First-principles data

| compound | space group | case | theory | remark | result |
|---|---|---|---|---|---|
| tetragonal CaGaIn5 | #123 | - | WC | - | density of states within about 0.2 eV of the Fermi energy 0.408 states/eV per atom |
| rhombohedral CoPtH6 | #148 | - | HSE06 | - | density of states within about 0.2 eV of the Fermi energy 0.062 states/eV per atom; spin polarization P close to the Fermi level 100 %; Hill shear modulus 33.31 GPa; modulus of elasticity (Hill average) 81.43 GPa; elastic modulus C11 88.80 GPa; elastic modulus C12 17.16 GPa |
| ZnTiGa2 | P4/mmm | on the lattice of MgTiGa2 | r2SCAN | - | density of states within about 0.2 eV of the Fermi energy 0.298 states/eV per atom; average band velocity magnitude at E_F 6.749 10⁵ m/s |
| tetragonal LaFeSi3 | #107 | - | r2SCAN | - | density of states within about 0.2 eV of the Fermi energy 0.440 states/eV per atom |
| NbAu2 | P6/mmm | at 4 GPa | HSE06 | - | density of states within about 0.2 eV of the Fermi energy 0.217 states/eV per atom; average band velocity magnitude at E_F 7.686 10⁵ m/s |
| tetragonal NiPt5Fe2 | #139 | - | LDA | - | density of states within about 0.2 eV of the Fermi energy 1.218 states/eV per atom; spin polarization P close to the Fermi level -54.53 %; highest spin moment of any atom 3.032 μB |
| tetragonal MoGeAs | #129 | in the NbGeAs lattice | r2SCAN | - | density of states within about 0.2 eV of the Fermi energy 0.715 states/eV per atom; directionally averaged bare plasma frequency 3.604 eV; bare in-plane plasma frequency ω_p,ab 3.891 eV; c-axis Drude plasma frequency 2.945 eV; directionally averaged resistivity–mean free path product 13.43 10⁻¹⁶ Ω m²; basal-plane ρλ 11.94 10⁻¹⁶ Ω m² |
| LaAgTe | P4/nmm | +1.5% uniaxial strain along [100], other dimensions held | r2SCAN | - | density of states within about 0.2 eV of the Fermi energy 0.220 states/eV per atom; E_strained − E_unstrained 1.580 meV atom⁻¹; σ (uniaxial, tension positive) 1.133 GPa |
| cubic MnGe4 | #229 | - | LDA | - | density of states within about 0.2 eV of the Fermi energy 0.730 states/eV per atom; spin polarization P close to the Fermi level 3.16 %; highest spin moment of any atom 1.878 μB |
| Sn3Si4C3 | R3m | +1% biaxial strain in the (0001) plane | HSE06 | doubtful | density of states within about 0.2 eV of the Fermi energy 0.076 states/eV per atom |
| monoclinic AgAl5 | #10 | - | r2SCAN | - | density of states within about 0.2 eV of the Fermi energy 0.338 states/eV per atom |
| trigonal Ti3MoAl2 | #164 | - | SCAN+rVV10 | - | density of states within about 0.2 eV of the Fermi energy 0.399 states/eV per atom |
| tetragonal MgTaNi2 | #123 | in the MgTaRh2 lattice | OFR2 | - | density of states within about 0.2 eV of the Fermi energy 0.656 states/eV per atom; average band velocity magnitude at E_F 3.681 10⁵ m/s |
| orthorhombic ordered Sn0.375Si0.125Ge0.5 | #38 | - | AM05 | - | density of states within about 0.2 eV of the Fermi energy 0.079 states/eV per atom |
| tetragonal Y2Si | #140 | - | r2SCAN | - | density of states within about 0.2 eV of the Fermi energy 1.414 states/eV per atom; directionally averaged bare plasma frequency 3.372 eV; bare in-plane plasma frequency ω_p,ab 3.204 eV; c-axis Drude plasma frequency 3.684 eV; directionally averaged resistivity–mean free path product 15.25 10⁻¹⁶ Ω m²; basal-plane ρλ 15.65 10⁻¹⁶ Ω m² |
| hexagonal ZrPd2Sn | #194 | - | optB88-vdW | - | density of states within about 0.2 eV of the Fermi energy 0.649 states/eV per atom |
| cubic ordered TaW0.5Mo0.5 | #225 | - | r2SCAN | - | density of states within about 0.2 eV of the Fermi energy 0.714 states/eV per atom; average band velocity magnitude at E_F 6.775 10⁵ m/s |
| orthorhombic Rh4AgLi | #47 | shear strain of +2.4% between the [010] and [001] directions | revTPSS | - | density of states within about 0.2 eV of the Fermi energy 1.146 states/eV per atom |
| NaNiTiS4 | Cm | at 2.5 GPa | HSE06 | - | density of states within about 0.2 eV of the Fermi energy 0.365 states/eV per atom |
| hexagonal Pd2Ge | P-62m | - | HSE12s | - | density of states within about 0.2 eV of the Fermi energy 0.168 states/eV per atom |
| tetragonal NiB | #141 | - | PBEsol | - | density of states within about 0.2 eV of the Fermi energy 0.575 states/eV per atom; Hill shear modulus 114.5 GPa; modulus of elasticity (Hill average) 302.4 GPa; ΔE (vs. Cmcm phase) 14.71 meV atom⁻¹; Poisson's ratio (Voigt–Reuss–Hill average) 0.321; polycrystalline longitudinal elastic wave velocity v_l 7.689 km s⁻¹ |
| orthorhombic TiRu2AgAl2 | #65 | - | LAK | - | density of states within about 0.2 eV of the Fermi energy 0.513 states/eV per atom |
| tetragonal BaMg3La2 | #123 | uniaxial strain ε = -3% along [110] | OFR2 | - | density of states within about 0.2 eV of the Fermi energy 0.946 states/eV per atom; E_strained − E_unstrained 4.470 meV atom⁻¹; σ (uniaxial, tension positive) -1.370 GPa |
| monoclinic Pd4AuSn | #12 | uniaxial strain ε = -0.75% along [001] | r2SCAN | - | density of states within about 0.2 eV of the Fermi energy 0.382 states/eV per atom; E_strained − E_unstrained 0.287 meV atom⁻¹; σ (uniaxial, tension positive) -0.799 GPa |